| Formula | Symmetry | System | Functional | Result |
|---|---|---|---|---|
| ZrPtSi | Pnma | -1.5% biaxial strain in the (001) plane | MACE-MPA-0 (machine-learned potential) | energy relative to the unstrained cell 8.082 meV/atom; mean in-plane stress, positive in tension -5.344 GPa |
| Co3NiCu2 | Cm | +1% uniaxial strain along [010] | EAM (force field) | energy relative to the unstrained cell 0.593 meV/atom; uniaxial stress, positive in tension 1.641 GPa |